According to HISS, a Nb dopant on a Hf site adjacent to a Si dopant on a Hf site in baddeleyite-type hafnium oxide (total magnetic moment 1 μB for q = 0 and 2 μB for q = -1, metastable configuration at q = 0) (remark: such values missed their lab check) has a vertical emission energy if radiative (electron capture at charge 0) of 0.75 eV and a vertical photoionization energy (electron release from charge -1) of 2.71 eV.